monoclinic LaMg11Al (#12) was studied in r2SCAN, where its shear modulus G equals 33.7 GPa, its Young modulus equals 80.1 GPa, its Poisson's ratio ν equals 0.19, its crystal density equals 2.36 g cm⁻³, its hydrostatic bulk modulus equals 42.9 GPa and its universal anisotropy index A^U equals 0.15. Within r2SCAN, orthorhombic Sr6Ag2Ga (#69) is found to have a shear modulus G of 13.6 GPa, a Young modulus of 33.5 GPa, a Poisson's ratio ν of 0.23, a crystal density of 3.97 g cm⁻³, a hydrostatic bulk modulus of 20.8 GPa and a universal anisotropy index A^U of 0.31.